r2SCAN+rVV10 gives a neutral In antisite on the Mn site in MnIn2GeO6 (space group R3, rhombohedral) (40-atom cell, from the pure elements) (remark: doubtful: it includes the strain energy of another functional's geometry) a formation energy E_f of 1.56 eV. HISS+SOC predicts that the LuBiO3 (100) surface (space group Pnma, orthorhombic) (6.1 Å film) has a VBM depth below vacuum of 6.41 eV.